DFT results

compound	symmetry	method	pressure dependence of the mean index of refraction d⟨n⟩/dP [10⁻³ per GPa]	stress-optical constant C_max [per TPa]	maximum acousto-optical figure of merit n⁶p²/(ρv³) for longitudinal sound waves [10⁻¹⁵ s³/kg]	Brillouin figure (n⁷p²/ρv)_max [10⁻⁹ m² s/kg]
NaLi2PH2	Pmc21	r2SCAN+rVV10	20.67	19.41	18.1	1226